Simulation summary

amorphous In-Zn oxide (In:Zn = 5:1), O atom (bonded to 3 In and 1 Zn; 3.36 Å from the defect) at an O vacancy with one H 2.8 Å away (charge -1; as H on metal; the missing O was bonded to 3 In; the metals nearest to the vacant site are In at 1.5 Å, In at 1.9 Å, In at 2.3 Å, In at 2.8 Å and In at 3.4 Å); r²SCAN (remark: such values missed their lab check; a learned potential made the glass; metals trap two of the electrons, and in HSE06 such forms are almost never as stable as charge +1; the sign means little, as η is near 1); C_Q (e²qQ/h) of ¹⁷O: -2.17 MHz; η (EFG): 0.90